DFT results

(benzene)(1,3-cyclohexadiene)ruthenium adsorbed on β-Si3N4(0001) with 6.0 F and 6.0 NH per nm², adsorbed without dissociation, 0.67/nm² by ωB97M-V//r²SCAN+rVV10 (remark: not checked against measurements) => adsorption energy E$_{ads}$ (negative = exothermic) -0.76 eV
atomic F adsorbed on Ge(111), with one Cl on each top Ge atom, coverage 0.80 per nm² by RPBE-D3//r²SCAN+rVV10 (remark: not checked against measurements; the gap nearly closes, so it's sensitive to the cell and method) => adsorption energy E$_{ads}$ (negative = exothermic) -2.44 eV, E(adsorbate/surface) − E(surface) − ½E(F$_{2}$) -1.46 eV
NH$_{3}$/fluorinated rutile-TiO$_{2}$(110) (F_t 5.2 nm⁻², F_br 5.2 nm⁻²), adsorbed without dissociation, 0.87/nm² by RPA@PBEsol//r²SCAN+rVV10 (remark: not checked against measurements; depends on the slab's thickness; the surface is metastable, as it has a lower form) => adsorption energy E$_{ads}$ (negative = exothermic) -0.76 eV
dicobalt hexacarbonyl tert-butylacetylene adsorbed on Si(100)-(2×1), with one Cl on each dimer atom, adsorbed without dissociation, 0.42/nm² by HSE06-D3//r²SCAN+rVV10 (remark: not checked against measurements) => adsorption energy E$_{ads}$ (negative = exothermic) -0.67 eV